Computed values

rev-vdW-DF2 gives Ge4SSe2Te (Pm) (-1.5% uniaxial strain along [010]) (remark: doubtful) a CBM effective mass of 0.25 mₑ.
PBE+D3(BJ) gives As2P5I3 (Cm) (at 2 GPa) a maximum first-shell P–neighbour separation r_max of 2.485 Å and a (V − V_0)/V_0 of -10.12 %.